DFT results

crystal & system & functional & remark & result \\
\hline
reaction RhCp(CO)2* → Rh(CO)2* + (Cp)* on Rh(211) precovered with 7.9 O per nm² & A = 1.78 nm² & harmonic transition-state theory on optB88-vdW//rev-vdW-DF2 & the same calculation in rev-vdW-DF2 missed its lab check on clean surfaces' barriers; the layer rearranges into a higher form than its reference, and a lower one may exist; an adsorbate's ring lies on the surface, and has nearly left its metal; may be too fast, as any rise to the separated fragments isn't counted & log10 of the forward rate constant in s⁻¹ at 200 °C 8.1; log10 of the forward rate constant in s⁻¹ at 300 °C 9.0; log10 of the forward rate constant in s⁻¹ at 400 °C 9.7 \\
the reaction Ru(C2H5)Cp(CO)2* → Ru(C2H5)Cp(CO)* + CO* on Ru(0001) precovered with 10.1 O per nm² & 1.59 nm² cell & harmonic transition-state theory on RPBE//rev-vdW-DF2 & may be too fast, as any rise to the separated fragments isn't counted; the reactant is unbound in this method, so this means little & log10 of the forward rate constant in s⁻¹ at 200 °C 11.0; log10 of the forward rate constant in s⁻¹ at 300 °C 11.3; log10 of the forward rate constant in s⁻¹ at 400 °C 11.5 \\
cleavage of H from cyclo[CH2CH2CH2CH2CH2CH2CH2CH2]*, yielding cyclo[CH2CH2CH2CH2CH2CH2CH2CH]* and H*, on the (101) facet of Al/Cu-terminated θ-CuAl2 & - & harmonic transition-state theory on rev-vdW-DF2 & this method missed its lab check on barriers & log10 of the forward rate constant in s⁻¹ at 200 °C -2.4; log10 of the forward rate constant in s⁻¹ at 300 °C 0.2; log10 of the forward rate constant in s⁻¹ at 400 °C 2.0; log10 of the reverse reaction rate per site in s⁻¹ at unit coverages and 300 °C 1.5; log10 of the reaction probability per gas-surface collision at 300 °C -12.1 \\
reaction SiH3N(CH3)2* → N(CH3)2* + SiH3* on Ru/Si-terminated CsCl-type RuSi(110) precovered with 6.2 CO per nm² & A = 0.97 nm² & harmonic transition-state theory on RPBE//rev-vdW-DF2 & the surface itself rearranges; an adsorbed state may be short-lived; no saddle was found on the path; may be too fast, as any rise to the separated fragments isn't counted; the reactant is unbound in this method, so this means little & log10 of the forward rate constant in s⁻¹ at 200 °C 6.6; log10 of the forward rate constant in s⁻¹ at 300 °C 7.9; log10 of the forward rate constant in s⁻¹ at 400 °C 8.9 \\
dissociation of adsorbed MoOCl3 into adsorbed MoOCl2 and Cl on B-precovered Mo(110) (23.2 B atoms per nm²) & A = 1.12 nm² & harmonic transition-state theory on optB88-vdW//rev-vdW-DF2 & the same calculation in rev-vdW-DF2 missed its lab check on clean surfaces' barriers; may be too fast, as any rise to the separated fragments isn't counted & log10 of the forward rate constant in s⁻¹ at 200 °C 10.2; log10 of the forward rate constant in s⁻¹ at 300 °C 10.6; log10 of the forward rate constant in s⁻¹ at 400 °C 10.9; log10 of the reaction probability per gas-surface collision at 300 °C 0.0 \\
MoSi2(110) surface step MoF3(a) → MoF2(a) + F(a) (tetragonal phase, Mo/Si-terminated) & - & harmonic transition-state theory on optB88-vdW//rev-vdW-DF2 & the same calculation in rev-vdW-DF2 missed its lab check on barriers & log10 of the forward rate constant in s⁻¹ at 200 °C 4.9; log10 of the forward rate constant in s⁻¹ at 300 °C 6.2; log10 of the forward rate constant in s⁻¹ at 400 °C 7.2; log10 of the reverse reaction rate per site in s⁻¹ at unit coverages and 300 °C 7.1 \\
surface reaction cyclo[CH(O)CH2CH2CHCHCH2CH2CH](ads) → cod(ads) + O(ads) on Ir(100) & cod: 1,5-cyclooctadiene & harmonic transition-state theory on RPBE//rev-vdW-DF2 & - & log10 of the forward rate constant in s⁻¹ at 200 °C 6.6; log10 of the forward rate constant in s⁻¹ at 300 °C 7.8; log10 of the forward rate constant in s⁻¹ at 400 °C 8.6; log10 of the reverse reaction rate per site in s⁻¹ at unit coverages and 300 °C 0.6 \\
the reaction SiHCl3* → SiCl3* + H* on Si-terminated TaSi2(10-12) precovered with 7.9 CH3 per nm² & 1.53 nm² cell & harmonic transition-state theory on rev-vdW-DF2 & this method missed its lab check on clean surfaces' barriers; the surface itself rearranges; the layer has a lower arrangement that the search missed; the barrier may be too low, as DFT didn't follow the whole path; may be too fast, as any rise to the separated fragments isn't counted & log10 of the forward rate constant in s⁻¹ at 200 °C 2.6; log10 of the forward rate constant in s⁻¹ at 300 °C 4.4; log10 of the forward rate constant in s⁻¹ at 400 °C 5.7 \\
the reaction Ni(Me-amd)2* + H* → Ni(Me-amd)* + HMe-amd* on Ni/Si-terminated NiSi(010) (axes b < a < c) & HMe-amd: N,N'-dimethylacetamidine, Me-amd: N,N'-dimethylacetamidinate & harmonic transition-state theory on optB88-vdW//rev-vdW-DF2 & the same calculation in rev-vdW-DF2 missed its lab check on barriers; the surface itself rearranges; only an estimate, as no saddle converged & log10 of the forward rate coefficient in s⁻¹ per surface site at 200 °C, for unit coverages of the reactants 4.2; log10 of the forward rate coefficient in s⁻¹ per surface site at 300 °C, for unit coverages of the reactants 5.8; log10 of the forward rate coefficient in s⁻¹ per surface site at 400 °C, for unit coverages of the reactants 7.0; log10 of the reverse reaction rate per site in s⁻¹ at unit coverages and 300 °C 1.5 \\
reaction Ni(CH2CHCH2)(Cp)* → Ni(CH2CCH2)(Cp)* + H* on Ni-terminated δ-Ni2Si(100) (axes b < a < c) precovered with 1.9 CH2CHCH2 per nm² & A = 1.05 nm² & harmonic transition-state theory on r²SCAN+rVV10//rev-vdW-DF2 & the same calculation in rev-vdW-DF2 missed its lab check on clean surfaces' barriers; the layer rearranges into a higher form than its reference, and a lower one may exist; an adsorbate's ring lies on the surface, and has nearly left its metal; close to its periodic image, so may depend on the cell's size; DFT didn't follow the whole path; may be too fast, as any rise to the separated fragments isn't counted & log10 of the forward rate constant in s⁻¹ at 200 °C 1.6; log10 of the forward rate constant in s⁻¹ at 300 °C 3.6; log10 of the forward rate constant in s⁻¹ at 400 °C 5.1 \\
loss of one Br atom from adsorbed SiBrCH3 to the W(110) surface, leaving SiCH3* and Br* & - & harmonic transition-state theory on rev-vdW-DF2 & this method missed its lab check on barriers; no saddle, as the path falls straight to the products & log10 of the forward rate constant in s⁻¹ at 200 °C 12.0; log10 of the forward rate constant in s⁻¹ at 300 °C 12.3; log10 of the forward rate constant in s⁻¹ at 400 °C 12.4; log10 of the reverse reaction rate per site in s⁻¹ at unit coverages and 300 °C -23.8 \\
reaction of adsorbed MoNI3 with adsorbed H to produce adsorbed MoNI2 and HI on the Mo/N-terminated (001) surface of β-Mo2N & - & harmonic transition-state theory on rev-vdW-DF2 & this method missed its lab check on barriers; the program warned about an electronic state; the barrier may be far too high, as the path may not begin at the reactant's lowest pose; the path's real top is probably higher; probably too high; only an estimate, as no saddle converged & log10 of the forward rate coefficient in s⁻¹ per surface site at 200 °C, for unit coverages of the reactants -10.8; log10 of the forward rate coefficient in s⁻¹ per surface site at 300 °C, for unit coverages of the reactants -6.5; log10 of the forward rate coefficient in s⁻¹ per surface site at 400 °C, for unit coverages of the reactants -3.4; log10 of the reverse reaction rate per site in s⁻¹ at unit coverages and 300 °C 9.7 \\
reaction Hf(N(CH3)2)(NH2)(Cp)* → Hf(N(CH3)2)Cp(NH)* + H* on Hf/N-terminated HfN(100) & - & harmonic transition-state theory on RPBE//rev-vdW-DF2 & the barrier may be too low, as DFT didn't follow the whole path & log10 of the forward rate constant in s⁻¹ at 200 °C 5.7; log10 of the forward rate constant in s⁻¹ at 300 °C 6.9; log10 of the forward rate constant in s⁻¹ at 400 °C 7.8; log10 of the reverse reaction rate per site in s⁻¹ at unit coverages and 300 °C -0.3 \\
reaction H2* + Cl* → HCl* + H* on Si-terminated CoSi2(111) precovered with 9.9 Cl per nm² & A = 1.12 nm² & harmonic transition-state theory on rev-vdW-DF2 & this method missed its lab check on clean surfaces' barriers; the surface itself rearranges; the layer rearranges into a lower form than its reference; the layer has a lower arrangement that the search missed; the barrier may be too high, as the path starts above the reactants' lowest state; may include a further rebuilding of the surface & log10 of the forward rate coefficient in s⁻¹ per surface site at 200 °C, for unit coverages of the reactants -13.9; log10 of the forward rate coefficient in s⁻¹ per surface site at 300 °C, for unit coverages of the reactants -9.7; log10 of the forward rate coefficient in s⁻¹ per surface site at 400 °C, for unit coverages of the reactants -6.8; log10 of the reverse reaction rate per site in s⁻¹ at unit coverages and 300 °C -9.1 \\
reaction SiH3N(CH3)2* → N(CH3)2* + SiH3* on Si-terminated PtSi(011) (axes b < a < c) precovered with 5.1 F per nm² & A = 1.58 nm² & harmonic transition-state theory on r²SCAN+rVV10//rev-vdW-DF2 & the same calculation in rev-vdW-DF2 missed its lab check on clean surfaces' barriers; the surface itself rearranges; the layer rearranges into a higher form than its reference, and a lower one may exist; may be too fast, as any rise to the separated fragments isn't counted & log10 of the forward rate constant in s⁻¹ at 200 °C 1.8; log10 of the forward rate constant in s⁻¹ at 300 °C 3.5; log10 of the forward rate constant in s⁻¹ at 400 °C 4.7 \\
the reaction NiCl* + H* → Ni* + HCl* on Al-terminated NiAl(100) & - & harmonic transition-state theory on RPBE//rev-vdW-DF2 & freeing the products takes more than this barrier; the path's real top is probably higher; only an estimate, as no saddle converged; a reactant or product has no intact minimum & log10 of the forward rate coefficient in s⁻¹ per surface site at 200 °C, for unit coverages of the reactants -7.5; log10 of the forward rate coefficient in s⁻¹ per surface site at 300 °C, for unit coverages of the reactants -3.8; log10 of the forward rate coefficient in s⁻¹ per surface site at 400 °C, for unit coverages of the reactants -1.1 \\
dissociation of adsorbed SiH3N(CH3)2 into SiH2N(CH3)2* and H* on Si-terminated NbSi2(10-12) bearing 7.8 CH3 per nm² & A = 1.53 nm² & harmonic transition-state theory on rev-vdW-DF2 & this method missed its lab check on clean surfaces' barriers; the surface itself rearranges; may include a further rebuilding of the surface; getting through the layer probably has a higher barrier; may be too fast, as any rise to the separated fragments isn't counted & log10 of the forward rate constant in s⁻¹ at 200 °C 7.1; log10 of the forward rate constant in s⁻¹ at 300 °C 7.7; log10 of the forward rate constant in s⁻¹ at 400 °C 8.2; log10(s_r) at 300 °C, with s_r the reactive sticking coefficient without blocking by the layer -5.9 \\
elementary step SiH3CH3* → CH3* + SiH3* on the Si-terminated tetragonal WSi2(112) slab bearing 14.5 additional Si adatoms per nm² & A = 1.24 nm² & harmonic transition-state theory on r²SCAN+rVV10//rev-vdW-DF2 & the same calculation in rev-vdW-DF2 missed its lab check on clean surfaces' barriers; the surface itself rearranges; the layer rearranges into a lower form than its reference; an adsorbed state may be short-lived; the search may have missed a lower arrangement of the layer & log10 of the forward rate constant in s⁻¹ at 200 °C -7.9; log10 of the forward rate constant in s⁻¹ at 300 °C -4.4; log10 of the forward rate constant in s⁻¹ at 400 °C -2.0 \\
the reaction CH2CHO* → CH2CO* + H* on Pt(111) & - & harmonic transition-state theory on rev-vdW-DF2 & this method missed its lab check on barriers & log10 of the forward rate constant in s⁻¹ at 200 °C 10.8; log10 of the forward rate constant in s⁻¹ at 300 °C 11.2; log10 of the forward rate constant in s⁻¹ at 400 °C 11.5; log10 of the reverse reaction rate per site in s⁻¹ at unit coverages and 300 °C 4.3 \\
reaction Al(N(CH3)2)3* → Al(N(CH3)2)2* + N(CH3)2* on Al-terminated RuAl(100) precovered with 2.5 (Cp) per nm² & A = 1.61 nm² & harmonic transition-state theory on optB88-vdW//rev-vdW-DF2 & the same calculation in rev-vdW-DF2 missed its lab check on clean surfaces' barriers; may be too fast, as any rise to the separated fragments isn't counted & log10 of the forward rate constant in s⁻¹ at 200 °C 6.3; log10 of the forward rate constant in s⁻¹ at 300 °C 7.8; log10 of the forward rate constant in s⁻¹ at 400 °C 8.8 \\
HCl* dissociation to Cl* + H* on P-precovered (10.2 nm⁻²) Si-terminated IrSi(011) (axes b < a < c) & A = 1.57 nm² & harmonic transition-state theory on rev-vdW-DF2 & this method missed its lab check on clean surfaces' barriers; the surface itself rearranges & log10 of the forward rate constant in s⁻¹ at 200 °C 7.4; log10 of the forward rate constant in s⁻¹ at 300 °C 8.2; log10 of the forward rate constant in s⁻¹ at 400 °C 8.8; log10 of the reaction probability per gas-surface collision at 300 °C -4.0 \\
the reaction Al(N(CH3)3)* → Al* + N(CH3)3* on Al-terminated Ni2Al3(10-11) & - & harmonic transition-state theory on r²SCAN+rVV10//rev-vdW-DF2 & the same calculation in rev-vdW-DF2 missed its lab check on barriers & log10 of the forward rate constant in s⁻¹ at 200 °C 5.1; log10 of the forward rate constant in s⁻¹ at 300 °C 6.6; log10 of the forward rate constant in s⁻¹ at 400 °C 7.7; log10 of the reverse reaction rate per site in s⁻¹ at unit coverages and 300 °C 6.8 \\
the reaction CH2CHCH2* → CH2CHCH* + H* on Si-terminated MnP-type RhSi(011) (axes b < a < c) precovered with 10.1 Si per nm² & 1.58 nm² cell & harmonic transition-state theory on rev-vdW-DF2 & this method missed its lab check on clean surfaces' barriers; the surface itself rearranges; an adsorbed state may be short-lived; the search may have missed a lower arrangement of the layer & log10 of the forward rate constant in s⁻¹ at 200 °C -4.2; log10 of the forward rate constant in s⁻¹ at 300 °C -1.1; log10 of the forward rate constant in s⁻¹ at 400 °C 1.1 \\
dissociation of adsorbed SiH3Br into adsorbed SiH2Br and adsorbed H on the Si-terminated (021) surface of ZrSi2 (c < a < b setting) & - & harmonic transition-state theory on rev-vdW-DF2 & this method missed its lab check on barriers & log10 of the forward rate constant in s⁻¹ at 200 °C 10.8; log10 of the forward rate constant in s⁻¹ at 300 °C 11.1; log10 of the forward rate constant in s⁻¹ at 400 °C 11.3; log10 of the reverse reaction rate per site in s⁻¹ at unit coverages and 300 °C 0.7; log10 of the reaction probability per gas-surface collision at 300 °C -0.7 \\